crystal  space group  theory  enthalpy of formation [eV/atom]
Ba2CmF8  #12  DFT-r2SCAN  -3.9